Nb4Ta2Si5 [C2/c] / optB88-vdW / electronic DOS in a window of about ±0.4 eV centered on the Fermi energy: 0.514 states/eV per atom